Cl segregated at the Σ5 (210)[001] symmetric tilt grain boundary in bcc Mo, 0.89 nm² per solute atom by r2SCAN (remark: not checked against measurements) → free surface segregation energy E_seg (bulk Mo substitutional reference, most stable site on either fracture surface, exothermic negative) -6.83 eV
silicon at the coincidence-lattice interface between the (001) faces of Mo and TiN, 0.79 nm² of interface per solute atom, surface cell ratio 8:9, relative rotation 45°, residual TiN strain -0.7% / -0.7% by r2SCAN (remark: not checked against measurements; an idealized interface, with no sites tried inside the TiN) → ΔE_seg (free surface) for a solute moving from a bulk Mo substitutional site onto the TiN fracture surface, negative if bound 1.15 eV